* AgAlSi2As4 [I-4], (100) surface: r2SCAN valence band maximum below the vacuum level 4.97 eV
* ScHfN2 [R-3m]: Eliashberg theory (on r2SCAN's linear response, with PBEsol's spin-orbit correction) Sommerfeld constant from r2SCAN with any spin-orbit coupling correction included 2.95 mJ/(mol K²), anisotropic Eliashberg Tc (r2SCAN, with any spin-orbit correction) 1.5 K, electron-phonon coupling constant λ 0.44, isotropic Eliashberg Tc (r2SCAN, SOC-corrected where applicable) 1.3 K, defect-free London length λL calculated with r2SCAN, including the spin-orbit correction if any 35 nm, clean-limit coherence length (r2SCAN, with any SOC correction) 689 nm
* PbCuGe2O6 [Pbca]: r2SCAN+U bulk modulus K 97 GPa
* LiYMgWN4 [Pc]: DD-r2SCANH with spin-orbit coupling computed energy gap 4.71 eV